Calculated properties

Crystal & Space group & Functional & Remark & Mixing energy relative to Cd$_{3}$Hg$_{2}$Se$_{4}$Te and Cd$_{3}$Zn$_{2}$Se$_{4}$Te in the Cm structure [meV atom⁻¹] \\
\hline
Cd3ZnHgSe4Te & Cm & HSE06 & doubtful: it includes the strain energy of another functional's geometry & 4.635 \\